Computed values

Q: What does MS-B86bl give for TaHf<sub>3</sub>Se<sub>8</sub> (space group P-3m1) (remark: doubtful: it includes the strain energy of another functional's geometry)?
A: The formation energy is -1.13 eV per atom.

Task: estimate the r2SCAN+rVV10 result for AlAuOSe (space group P4/nmm).
Answer: formation energy -1.00 eV per atom

Task: estimate the PBEsol result for Nb<sub>6</sub>C<sub>5</sub>N (space group P-31m).
Answer: formation energy -0.70 eV per atom

Task: estimate the PBEsol result for AlIn<sub>6</sub>N<sub>5</sub>Sb<sub>2</sub> (space group R3m).
Answer: formation energy -0.01 eV per atom

Task: estimate the PET-OMat-S (machine-learned potential) result for Mg3La3Pt2Li (space group P-62m).
Answer: formation energy -0.62 eV per atom

Q: What does HSE06 give for ZnSnAs<sub>2</sub> (zinc tin diarsenide) (space group Cm) (remark: doubtful: it includes the strain energy of another functional's geometry)?
A: The formation energy is -0.23 eV per atom.
In experiments on ZnSnAs2 (I-42d), the formation enthalpy is -58.6 kJ/mol.

Task: estimate the PET-OMat-S (machine-learned potential) result for SnPbTe<sub>2</sub> (space group P1) (remark: doubtful: it includes the strain energy of another functional's geometry).
Answer: formation energy -0.31 eV per atom

Q: What does rev-vdW-DF2 give for InLuS<sub>3</sub> (space group Cmc2<sub>1</sub>)?
A: The formation energy is -1.38 eV per atom.

Q: What does r2SCAN give for InCo<sub>2</sub>U (space group Fm-3m) (remark: doubtful)?
A: The formation energy is 0.02 eV per atom.

Task: estimate the PBEsol result for Ru<sub>4</sub>Zr<sub>3</sub>Ge<sub>4</sub> (space group Immm).
Answer: formation energy -0.64 eV per atom

Task: estimate the LDA result for Pt<sub>2</sub>NbSSe<sub>5</sub> (space group P3m1) (remark: doubtful: it includes the strain energy of another functional's geometry).
Answer: formation energy -0.55 eV per atom

Q: What does PBEsol give for Ga<sub>3</sub>Np (space group Pm-3m)?
A: The formation energy is -0.19 eV per atom.

Task: estimate the PBEsol result for Zn<sub>2</sub>Cu<sub>2</sub>Pb<sub>3</sub>P<sub>4</sub> (space group P-3m1).
Answer: formation energy -0.08 eV per atom

Q: What does rVV10 give for In2Sn3S3Te3 (space group R3m)?
A: The formation energy is -0.39 eV per atom.

Task: estimate the OFR2 result for Ni3Fe (space group I4/mmm).
Answer: formation energy -0.07 eV per atom

Q: What does vdW-DF3-opt1 give for V<sub>5</sub>S<sub>2</sub> (space group I4/mmm)?
A: The formation energy is -0.63 eV per atom.

Q: What does SevenNet-l3i5 (machine-learned potential) give for Pd<sub>3</sub>CoMn<sub>2</sub> (space group Cmmm)?
A: The formation energy is -0.13 eV per atom.

Task: estimate the optB88-vdW result for Ga<sub>2</sub>Zn<sub>4</sub>N (space group I4<sub>1</sub>/amd) (remark: doubtful: it includes the strain energy of another functional's geometry).
Answer: formation energy 0.11 eV per atom

Task: estimate the WC result for MoTi<sub>2</sub>C<sub>2</sub> (space group P-6m2) (remark: doubtful: it includes the strain energy of another functional's geometry).
Answer: formation energy -0.56 eV per atom

Task: estimate the PBEsol result for ZnRhSr<sub>2</sub> (space group P2<sub>1</sub>/m).
Answer: formation energy -0.27 eV per atom

Task: estimate the MACE-MPA-0 (machine-learned potential) result for ZnGaCuPt (space group F-43m).
Answer: formation energy -0.35 eV per atom

Q: What does r2SCAN+D3(BJ) give for C<sub>2</sub>HgN<sub>2</sub>O<sub>2</sub> (space group Cmce)?
A: The formation energy is 0.35 eV per atom.
In the lab, it shows a formation enthalpy of 268 kJ/mol (298 K).

Task: estimate the HSE06 result for NaK<sub>3</sub>Cl<sub>8</sub>F<sub>4</sub> (space group I4/mmm).
Answer: formation energy -1.38 eV per atom

Q: What does SCAN give for Pb<sub>5</sub>S<sub>2</sub>I<sub>6</sub> (space group C2/m) (remark: doubtful: it includes the strain energy of another functional's geometry)?
A: The formation energy is -0.79 eV per atom.